Calculated properties

Formula & Symmetry & System & Method & Remark & Result \\
\hline
W2GaC & R3m & +2.4% biaxial strain in the (0001) plane & r2SCAN & doubtful & energy relative to the unstrained cell 8.867 meV/atom \\
Li$_3$SbS$_4$ (lithium tetrathioantimonate) & P-43m, cubic & -0.5% (001) biaxial strain & r2SCAN & - & energy relative to the unstrained cell 0.139 meV/atom; mean in-plane stress, positive in tension -0.208 GPa \\
VPd & Pmma, orthorhombic & ε_[100] = +0.75%, uniaxial & MEAM (force field) & - & energy relative to the unstrained cell 0.541 meV/atom; uniaxial stress, positive in tension 1.611 GPa \\
Al$_4$NP$_2$As & Pmm2, orthorhombic & ε_[001] = -0.5%, uniaxial & PBEsol & - & energy relative to the unstrained cell 0.100 meV/atom; uniaxial stress, positive in tension -0.343 GPa \\
SnGe & F-43m, cubic & +4.5% biaxial strain parallel to (001), zero out-of-plane strain & PET-OMat-S (machine-learned potential) & - & energy relative to the unstrained cell 32.27 meV/atom; mean in-plane stress, positive in tension 3.474 GPa \\
BeHg$_3$TeS$_3$ & R3m, rhombohedral & -2.4% [1-100] uniaxial strain, lateral dimensions fixed & mBEEF & - & energy relative to the unstrained cell 3.439 meV/atom; uniaxial stress, positive in tension -1.777 GPa \\
NaLi2BiI6 & R3 & +3% biaxial strain in the (0001) plane & AM05 & - & energy relative to the unstrained cell 4.744 meV/atom; mean in-plane stress, positive in tension 0.700 GPa \\
2H delafossite silver aluminium oxide & - & ε_[1-100] = +0.75%, uniaxial & r2SCAN & - & energy relative to the unstrained cell 0.483 meV/atom; uniaxial stress, positive in tension 2.116 GPa \\
B$_2$PAs & I-42d, tetragonal & +1.6% (100) biaxial strain & GFN1-xTB (tight binding) & - & energy relative to the unstrained cell 6.350 meV/atom; mean in-plane stress, positive in tension 4.966 GPa \\
orthorhombic Cu2GeSe3 & Imm2 & -1% biaxial strain in the (001) plane & HSE06 & - & energy relative to the unstrained cell 1.074 meV/atom; mean in-plane stress, positive in tension -0.795 GPa \\
Cs$_5$F$_4$Cl & C2/m, monoclinic & [100], [010] shear strain component = +1.12% & PET-MAD-S 1.6 (machine-learned potential) & - & energy relative to the unstrained cell 0.203 meV/atom; shear stress 0.183 GPa \\
TaInS$_2$ & P-6m2, hexagonal & +2.4% [0001] uniaxial strain, lateral dimensions fixed & TM & doubtful & energy relative to the unstrained cell 5.165 meV/atom \\
SnGeSi6 & Pm & +2.25% shear strain between [100] and [001] & GFN1-xTB (tight binding) & - & energy relative to the unstrained cell 1.059 meV/atom; shear stress 0.652 GPa \\
Nb$_2$MoZn & P4/mmm, tetragonal & ε_[110] = -1.5%, uniaxial & PET-OMat-S (machine-learned potential) & - & energy relative to the unstrained cell 2.262 meV/atom; uniaxial stress, positive in tension -2.799 GPa \\
CdZn$_4$S$_3$Te$_2$ & R3m, rhombohedral & +1.5% biaxial strain parallel to (11-20), zero out-of-plane strain & r2SCAN & - & energy relative to the unstrained cell 4.698 meV/atom; mean in-plane stress, positive in tension 2.001 GPa \\
Cd$_2$Zn$_2$Se$_3$Te & Pm, monoclinic & [001], [010] shear strain component = +4.5% & Stillinger-Weber (force field) & - & energy relative to the unstrained cell 5.309 meV/atom; shear stress 1.408 GPa \\
Cu3Au-type Ni$_3$In & - & +2% [110] uniaxial strain, lateral dimensions fixed & MACE-MPA-0 (machine-learned potential) & - & energy relative to the unstrained cell 3.995 meV/atom; uniaxial stress, positive in tension 4.697 GPa \\
Hf$_2$S (dihafnium sulfide) & P6$_3$/mmc, hexagonal & +1.2% (10-10) biaxial strain & r2SCAN & - & energy relative to the unstrained cell 4.646 meV/atom; mean in-plane stress, positive in tension 3.077 GPa \\
B2 CoGa & Pm-3m & +2.25% shear strain between [001] and [110] & SevenNet-l3i5 (machine-learned potential) & - & energy relative to the unstrained cell 1.548 meV/atom; shear stress 1.848 GPa \\
SnGe3C2 & P3m1 & +0.8% biaxial strain in the (0001) plane & PET-OMAD-S (machine-learned potential) & - & energy relative to the unstrained cell 1.396 meV/atom; mean in-plane stress, positive in tension 1.656 GPa \\
InAlMo$_2$O$_8$ & P-3m1, trigonal & +1% (0001) biaxial strain & PET-OMAD-S (machine-learned potential) & - & energy relative to the unstrained cell 1.615 meV/atom; mean in-plane stress, positive in tension 1.603 GPa \\
SrCa$_2$F$_6$ & P-31m, trigonal & -0.8% (0001) biaxial strain & WC & - & energy relative to the unstrained cell 0.465 meV/atom; mean in-plane stress, positive in tension -0.565 GPa \\
Ga$_2$AlP$_2$As & Imm2, orthorhombic & +3% (010) biaxial strain & PET-OMAD-S (machine-learned potential) & - & energy relative to the unstrained cell 17.78 meV/atom; mean in-plane stress, positive in tension 4.380 GPa \\
HfSiO4 & I41/amd & +1% uniaxial strain along [001] & r2SCAN+rVV10 & - & energy relative to the unstrained cell 1.335 meV/atom; uniaxial stress, positive in tension 3.967 GPa \\
In$_5$GaP$_4$Sb$_2$ & C222, orthorhombic & ε_[010] = +1%, uniaxial & r2SCAN & - & energy relative to the unstrained cell 0.481 meV/atom; uniaxial stress, positive in tension 0.565 GPa \\
MgPb$_3$Sn$_2$Se$_6$ & P3m1, trigonal & [11-20], [1-100] shear strain component = +3.6% & N12 & - & energy relative to the unstrained cell 2.479 meV/atom; shear stress 0.795 GPa \\
SnSiGe$_2$ & P-4m2, tetragonal & -2.25% biaxial strain parallel to (001), zero out-of-plane strain & GFN1-xTB (tight binding) & - & energy relative to the unstrained cell 13.36 meV/atom; mean in-plane stress, positive in tension -3.947 GPa \\
MgZnO$_2$ & Pmn2$_1$, orthorhombic & +0.8% (001) biaxial strain & PBEsol & - & energy relative to the unstrained cell 0.509 meV/atom; mean in-plane stress, positive in tension 0.992 GPa \\
CdZn2STe2 & I-4m2 & +1.5% uniaxial strain along [001] & Stillinger-Weber (force field) & - & energy relative to the unstrained cell 0.895 meV/atom; uniaxial stress, positive in tension 0.720 GPa \\
TiRhCuGa & F-43m, cubic & +2.4% (111) biaxial strain & PET-OMat-S (machine-learned potential) & - & energy relative to the unstrained cell 13.15 meV/atom; mean in-plane stress, positive in tension 6.018 GPa \\
Y$_2$O$_2$BrI & P4mm, tetragonal & [110], [001] shear strain component = +4.5% & r2SCAN+D3(BJ) & - & energy relative to the unstrained cell 1.942 meV/atom; shear stress 0.671 GPa \\
MgZrIrIn & F-43m, cubic & +1.5% (001) biaxial strain & optB88-vdW & - & energy relative to the unstrained cell 2.364 meV/atom; mean in-plane stress, positive in tension 1.415 GPa \\